First-principles data

| Formula | System | Theory | Remark | Result |
|---|---|---|---|---|
| carbon–sulfur neutral-atom pair in isolation | lowest electronic state found, head-on collision, vs. center-of-mass energy | scalar-relativistic Hartree-Fock | not checked against measurements | apsis of the collision at 1 eV 1.208 Å; apsis of the collision at 3 eV 1.169 Å; apsis of the collision at 10 eV 1.077 Å; apsis of the collision at 30 eV 0.937 Å; apsis of the collision at 100 eV 0.718 Å; apsis of the collision at 300 eV 0.4849 Å |
| rubidium–yttrium neutral-atom pair in isolation | lowest electronic state found, head-on collision, vs. center-of-mass energy | scalar-relativistic PBE0 | not checked against measurements | apsis of the collision at 1000 eV 0.635 Å; apsis of the collision at 3000 eV 0.455 Å |
| gold–thallium neutral-atom pair in isolation | lowest electronic state found, head-on collision, vs. center-of-mass energy | scalar-relativistic Hartree-Fock | not checked against measurements | apsis of the collision at 300 eV 1.064 Å; apsis of the collision at 1000 eV 0.804 Å; apsis of the collision at 3000 eV 0.602 Å |
| chromium–strontium neutral-atom pair in isolation | lowest electronic state found, head-on collision, vs. center-of-mass energy | scalar-relativistic ωB97M-V | not checked against measurements | apsis of the collision at 1 eV 2.341 Å; apsis of the collision at 3 eV 2.012 Å; apsis of the collision at 10 eV 1.599 Å; apsis of the collision at 30 eV 1.320 Å; apsis of the collision at 100 eV 1.041 Å; apsis of the collision at 300 eV 0.807 Å |
| boron–rhodium neutral-atom pair in isolation | lowest electronic state found, head-on collision, vs. center-of-mass energy | scalar-relativistic PBE0 | not checked against measurements | apsis of the collision at 1000 eV 0.3823 Å; apsis of the collision at 3000 eV 0.2428 Å |
| an isolated pair of neutral Ag and Sb atoms | lowest electronic state found, head-on collision, by centre-of-mass energy | scalar-relativistic MP2 | not checked against measurements | apsis of the collision at 1 eV 2.013 Å; apsis of the collision at 3 eV 1.904 Å; apsis of the collision at 10 eV 1.712 Å; apsis of the collision at 30 eV 1.491 Å; apsis of the collision at 100 eV 1.228 Å; apsis of the collision at 300 eV 0.978 Å |
| nickel–rhodium neutral-atom pair in isolation | lowest electronic state found, head-on collision, vs. center-of-mass energy | scalar-relativistic LDA | not checked against measurements | apsis of the collision at 1000 eV 0.604 Å; apsis of the collision at 3000 eV 0.4316 Å |
| germanium–iodine neutral-atom pair in isolation | lowest electronic state found, head-on collision, vs. center-of-mass energy | scalar-relativistic LDA | not checked against measurements | apsis of the collision at 1000 eV 0.659 Å; apsis of the collision at 3000 eV 0.4672 Å |
| rhodium–hafnium neutral-atom pair in isolation | lowest electronic state found, head-on collision, vs. center-of-mass energy | scalar-relativistic CCSD(T) | not checked against measurements; less sure, as one determinant describes the pair poorly | apsis of the collision at 3000 eV 0.526 Å |
| hydrogen–cobalt neutral-atom pair in isolation | lowest electronic state found, head-on collision, vs. center-of-mass energy | scalar-relativistic PBE0 | not checked against measurements | apsis of the collision at 1000 eV 0.1547 Å; apsis of the collision at 3000 eV 0.0766 Å |
| boron–rubidium neutral-atom pair in isolation | lowest electronic state found, head-on collision, vs. center-of-mass energy | scalar-relativistic PBE0 | not checked against measurements | apsis of the collision at 1 eV 1.905 Å; apsis of the collision at 3 eV 1.686 Å; apsis of the collision at 10 eV 1.366 Å; apsis of the collision at 30 eV 1.095 Å; apsis of the collision at 100 eV 0.817 Å; apsis of the collision at 300 eV 0.572 Å |
| an isolated pair of neutral N and Ba atoms | lowest electronic state found, head-on collision, by centre-of-mass energy | scalar-relativistic PBE0 | not checked against measurements | apsis of the collision at 1000 eV 0.4597 Å; apsis of the collision at 3000 eV 0.2962 Å |